Simulation summary

compound & symmetry & system & method & remark & result \\
\hline
the gas-phase dissociative ionization e⁻ + CoO(OH) → Co(OH) + O⁺ + 2 e⁻ & - & - & ωB97M-V//ωB97X-D3(BJ) & not checked against measurements; spin-contaminated & thermochemical threshold energy at 0 K 17.90 eV \\
Al$_3$Sc & Pm-3m, no. 221 & vacancy-assisted Au migration, replacing aluminum, with an aluminum-site vacancy as its partner & r2SCAN meta-GGA & this method missed its lab check & activation energy of diffusion at a fixed vacancy concentration 1.17 eV \\
the aqueous cleavage of the In-P bond of In(OH)2(H2O)-PH2 (a cluster model of InP) by HF & - & 3 further explicit waters, etchant at 1 mol/L, a path on which the metal first binds the new group & LC-ωPBE-D3(BJ)/SMD//B3LYP-D4 & this method missed its lab check; the metal has fewer neighbors than in many solids, so may react far more easily than its film; the metal may hold too few waters; ωB97M-V's barriers on metals are below measured ones & Gibbs energy barrier at 25 °C (largest rise from the reactants or any minimum reached first, even off the path) 65.4 kJ/mol; log10 of the Eyring rate per bond in s⁻¹ (25 °C, 1 mol/L of etchant) 1.3 \\
rock-salt TiN & Fm-3m & - & PBEsol + Boltzmann transport & the same calculation in r2SCAN missed its lab check; the mean free path is too short for Boltzmann transport to be reliable & phonon-limited resistivity at 295 K 13.7 μΩ cm; phonon-limited resistivity at 373 K 18.7 μΩ cm; phonon-limited resistivity at 673 K 36.7 μΩ cm \\
aminated monoclinic HfO$_2$(001) (bridging NH$_2$: 3.8 nm⁻², bridging OH: 3.8 nm⁻²) & - & surface Hf atom (bonded to 6 O and N; 1.6 Å below the surface's top heavy atom; one of 4 alike) & r²SCAN ΔSCF on r²SCAN+rVV10 geometries & its lab check passed, but had no case like this; the surface is metastable, as it has a lower form; less sure for a transition metal in a compound & core-level Hf 4f7/2 binding-energy shift (relative to the substrate's own line) 0.01 eV; initial-state part of the Hf 4f7/2 shift (relative to the substrate's own line) -0.13 eV; final-state (screening) part of the Hf 4f7/2 shift (relative to the substrate's own line) 0.14 eV \\
gaseous SrI2 & - & - & PBE0-D3(BJ) & - & Sr-I distance (centre to ligand) 2.983 Å; intrinsic atomic orbital charge on the central Sr 1.76 e; Bader charge on the central Sr 1.60 e \\
amorphous HfF4 & - & reaction Hf* + 4 F* + 4 HCl(g) → Hf vacancy + HfCl4(g) + 4 HF(g) at a top Hf atom (originally bonded to 6 F), 1.39 nm² cell & RPBE//r²SCAN+rVV10 & r2SCAN+rVV10 missed its lab check on which materials etch; one site of one small amorphous model & overall reaction energy per atom removed 1.61 eV \\
gas-phase reaction VCl3(SH) → VCl3 + SH & - & - & a collision-limit estimate on ωB97M(2)//PBE0-D3(BJ) & not checked against measurements & log10 of an upper bound on the high-pressure rate constant in s⁻¹ (200 °C) -9.9; log10 of an upper bound on the high-pressure rate constant in s⁻¹ (300 °C) -5.2; log10 of an upper bound on the high-pressure rate constant in s⁻¹ (400 °C) -1.9 \\
CCHCHCHC(ads) → CHCHC(ads) + CHC(ads) on Rh(211) & - & - & harmonic transition-state theory on rev-vdW-DF2 & this method missed its lab check on barriers & log10 of the forward rate constant in s⁻¹ (200 °C) 1.4; log10 of the forward rate constant in s⁻¹ (300 °C) 3.5; log10 of the forward rate constant in s⁻¹ (400 °C) 5.0; log10 of the backward rate constant in s⁻¹ (300 °C, per site at unit coverages) 1.8 \\
clean Mo(110) surface & - & surface Mo atom (bonded to H and 10 Mo, and to C of the adsorbate; level with the adsorbate-free surface's top heavy atom) beside the adsorbed product of the step OMe* → H2C=O* + H* (earlier: OMe is adsorbed alone), surface coverage 0.89 nm⁻² & r²SCAN ΔSCF on r²SCAN+rVV10 geometries & the product may have lower forms & core-level Mo 3d5/2 binding energy (from the Fermi level, calibrated to one measured line) 227.74 eV; core-level Mo 3d5/2 binding-energy shift (relative to the substrate's own line) -0.15 eV; initial-state part of the Mo 3d5/2 shift (relative to the substrate's own line) -0.02 eV; final-state (screening) part of the Mo 3d5/2 shift (relative to the substrate's own line) -0.13 eV \\
gas-phase reaction GeMe3(NH2) → GeMe3 + NH2 & - & - & CCSD(T)//PBE0-D3(BJ) & not checked against measurements & bond dissociation enthalpy at 298 K 373.7 kJ/mol \\
cubic diamond (C) & - & point defect $\mathrm{C_{i}}$, charge +1, spin 1/2, about D2 symmetry, nucleus: C with 4 C at 1.49 to 1.55 Å, 2.23 Å from the atom with the most spin, mean of 4 alike & DD-PBE0 on HSE06 geometries & - & isotropic ¹³C hyperfine coupling a 25.2 MHz; axial ¹³C hyperfine coupling b (A∥ = a + 2b) 4.13 MHz; net spin on the atom (in its Voronoi cell) 0.031 electrons \\
wurtzite AlN & - & point defect $\mathrm{H_{i}}$, charge 0, spin 1/2, about C3v symmetry, nucleus: N with 4 Al at 1.88 to 1.90 Å, 2.33 Å from the atom with the most spin, mean of 3 alike & PBEsol on HSE06 geometries & this charge is never the stable one & isotropic ¹⁴N hyperfine coupling a 5.16 MHz; axial ¹⁴N hyperfine coupling b (A∥ = a + 2b) 2.84 MHz; quadrupole coupling eQVzz/h of ¹⁴N -0.04 MHz; net spin on the atom (in its Voronoi cell) 0.054 electrons \\
CoAl & Pm-3m, no. 221 & V_Co–B complex, boron with 8 Al and 6 Co in its coordination shell & r²SCAN+rVV10 on rescaled r²SCAN geometries & not checked against measurements; run without spin, though r2SCAN would give the crystal moments & binding energy of interstitial B to the vacancy (positive if they attract, without zero-point energy) 1.56 eV; binding energy of interstitial B to the vacancy (positive if they attract, with zero-point energy from r2SCAN) 1.65 eV \\
hydroxylated alpha-phase Al$_2$O$_3$ (0001) with 15.3 × 10¹⁴ bridging OH groups per cm² & - & I atom (in H2ISi; bonded to Si; accepting an H bond from O) of the adsorbed product of the step O-H* + SiH2I2 → O-SiH2I* + HI, surface coverage 0.73 nm⁻² & PBEsol ΔSCF on r²SCAN+rVV10 geometries & its lab check passed, but had no case like this; the product may have lower forms & core-level I 3d5/2 binding energy (from the vacuum level of the adsorbate-free surface, calibrated to one measured line) 624.32 eV \\
3C-SiC & F-43m, no. 216 & point defect $\mathrm{P_{C}}$, 1E20 defects/cc, defect charge +1, free-carrier scattering off & PBEsol (partly with r²SCAN force constants) + T-matrix and Boltzmann transport & the same calculation in r2SCAN missed its lab check on dopants that give free carriers; the defect's scattering is probably a little low; may not be converged in the phonon mesh & lattice thermal conductivity at 300 K (free paths limited by boundaries to 20 nm) 31.0 W/(m K); lattice thermal conductivity at 300 K (free paths limited by boundaries to 100 nm) 73.9 W/(m K); lattice thermal conductivity at 300 K (free paths limited by boundaries to 1000 nm) 152 W/(m K) \\
Co(0001) at a terrace loading of 4.8 I/nm² & - & etch step *CoI + *I → CoI2(g) (the Co is an adatom, and takes I from the terrace), 0.84 nm² slab cell & RPBE//r²SCAN+rVV10 & not checked against measurements; another form of the site takes a further ligand with no barrier & reaction energy (to the adsorbed product in its lowest form found) -0.41 eV \\
amorphous InGaZnO$_4$ quenched at 270 K/ps & - & O atom (bonded to 2 In, 1 Ga and 1 Zn; 2.79 Å from the defect) at an O vacancy (charge +2; the missing O was bonded to 3 In and 1 Zn; nearest metals In at 1.8 Å, Zn at 2.2 Å, In at 2.4 Å, In at 2.6 Å and Zn at 3.3 Å) & r2SCAN meta-GGA & not checked against measurements; a learned potential made the glass; includes a lasting rearrangement of the glass; without the cell's charged background, about 0.2 eV higher per unit of positive charge; with the core hole its sign may differ & initial-state O 1s binding-energy shift (relative to its element's mean in the defect-free film) 0.16 eV; initial-state O 1s binding-energy shift (relative to the same atom without the defect) 0.28 eV \\
wurtzite AlN with Zn on 8.33% of the cation sites and Si on 8.33% of the cation sites & - & (0001) film at +1% biaxial strain, one quasi-random Al40Zn4Si4N48 cell & r²SCAN+rVV10 & - & volume per cation site 21.06 Å³; c/a ratio 1.584; mean internal parameter u 0.3834; mean in-plane stress (positive if tensile) 4.5 GPa \\
O-precovered Ru(0001) (0.25 ML, hcp sites, 2×2) & - & C atom (in C5H5Ru; bonded to H, 2 C and Ru; one of 5 alike) of the adsorbed product of the step RuCp2 → Ru(C5H5)* + C5H5*, surface coverage 0.99 nm⁻² & PBEsol ΔSCF on r²SCAN+rVV10 geometries & its lab check passed, but had no case like this; the product may have lower forms & core-level C 1s binding energy (from the Fermi level, calibrated to one measured line) 284.60 eV \\
MgCl$_2$(10-14) facet & - & reaction Mg* + CH3CN(g) → Mg(CH3CN)* at a top Mg atom (originally bonded to 5 Cl), 1.56 nm² slab cell & HSE06-D3(BJ)//r²SCAN+rVV10 & not checked against measurements & reaction energy of the ligand's uptake -0.90 eV \\
bare Ag(111) & - & ordered monolayer of the thiol C18H38S (R-SH → RS* + ½ H2, R = octadecyl), 3.97 molecules per nm², 2 per cell & BEEF-vdW on rev-vdW-DF2 geometries & not checked against measurements; without the metal adatoms that real thiolates bind & reaction energy per molecule (from the uncoated surface and the gas, negative if favourable) -1.36 eV \\
(10-14)[1-210] STGB in hcp Zr & - & - & r²SCAN + Landauer transport & this method missed its lab check; may include another fault beside the boundary; may depend on the cell's size; the boundary changed form in its last relaxation & specific resistance 2.92 fΩ m²; mean electron reflection probability 63.1 %; Landauer conductance per area 0.2159 ×10¹⁵ S/m² \\
the gas-phase insertion Al(CH3)2Cl + SiF2 → Al(SiF2CH3)(CH3)Cl & - & - & ωB97X-D3(BJ) & - & Al-C distance (reacting bond in the first reactant) 1.94 Å; Al-C Mayer bond order (reacting bond in the first reactant) 1.10; Hirshfeld charge on the Al in the first reactant 0.58 e \\
gaseous Si(OMe)2 & - & name: dimethoxosilicon & ωB97X-D3(BJ) & - & zero-point energy 2.330 eV \\
bare rutile TiO2(110) & - & reaction Ti* + 2 Al(CH3)3(g) → [2 Al in Ti's place, with 2 CH3 adsorbed]* + Ti(CH3)4(g) at a top Ti atom (originally bonded to 5 O), 1.15 nm² cell & HSE06-D3(BJ)//r²SCAN+rVV10 & not checked against measurements; a state may be metastable; sensitive to the slab's thickness; the new atom lies far from the old one's site & reaction energy of the conversion -1.90 eV \\
fluorinated wurtzite ZnO(10-10), with 11.9 F per nm² & - & O atom (in CHO2; bonded to C, and to 2 Zn of the surface) of reacted HCOOH (split into CHO2 (on Zn) and H (on O)), surface coverage 0.75 nm⁻² & r²SCAN on r²SCAN+rVV10 geometries & the surface is metastable, as it has a lower form; other products may be lower & Bader charge of O (ground state) -1.26 e; Bader charge of O (with the core hole, counting its charge) -0.75 e; adsorbate's gain of Bader electrons with the core hole (which overstates the charge transfer) 0.26 \\
ordered Sc$_{0.125}$Al$_{0.875}$N & Cm, no. 8 & point defect $\mathrm{Ta_{Sc}}$, atomically ordered alloy & HSE06 hybrid DFT & - & distance from the Ta atom to its nearest neighbour, N (charge -1) 1.93 Å; displacement of the Ta atom from the lattice site (charge -1) 0.30 Å \\
alpha-GeTe & - & point defect $\mathrm{Li_{i}}$, atoms exchanged with reservoirs of the pure elements & rev-vdW-DF2 with HSE06 band edges & a lower state may be missing; not checked against measurements & formation energy with Fermi level in mid gap -0.38 eV; most stable charge with Fermi level in mid gap 1 e \\
reaction Mo((CH3)3CN)2(N(CH3)2)(NH2)* → Mo((CH3)3CN)2(N(CH3)2)* + NH2* on Mo/N-terminated β-Mo2N(001) & - & - & r²SCAN+rVV10//rev-vdW-DF2 & the same calculation in rev-vdW-DF2 missed its lab check; the program warned about an electronic state & activation barrier from the adsorbed reactant 1.07 eV \\
zincblende GaAs & - & $\mathrm{H_{i}}$–$\mathrm{As_{Ga}}$, charge-state-specific ground-state geometry & HSE06 hybrid DFT & - & change in formation energy at a hydrostatic volume change of -1.5% (charge +1, Fermi level at the valence band top) 80 meV; change in formation energy at a hydrostatic volume change of +1.5% (charge +1, Fermi level at the valence band top) -78 meV; change in formation energy at -2% biaxial strain in the (001) plane in the most favourable orientation (charge +1, Fermi level at the valence band top) 194 meV; change in formation energy at +2% biaxial strain in the (001) plane in the most favourable orientation (charge +1, Fermi level at the valence band top) 9 meV; change in formation energy at -1% strain under uniaxial stress along [110] in the most favourable orientation (charge +1, Fermi level at the valence band top) 63 meV; change in formation energy at +1% strain under uniaxial stress along [110] in the most favourable orientation (charge +1, Fermi level at the valence band top) -23 meV \\
In-Ga-Zn oxide (amorphous, 10:1:1 metal atomic ratio) & - & In atom (bonded to 4 O; to 5 O without the defect; 2.67 Å from the defect) at an O vacancy holding one H (charge +1; as H on metal; the missing O was bonded to 2 In and 1 Ga; nearest metals Ga at 2.0 Å, In at 2.4 Å, In at 2.7 Å, In at 3.1 Å and In at 3.3 Å) & r2SCAN meta-GGA & such values missed their lab check, which had only other elements; a learned potential made the glass & quadrupole coupling C_Q of ¹¹⁵In -232 MHz; field-gradient asymmetry η 0.88 \\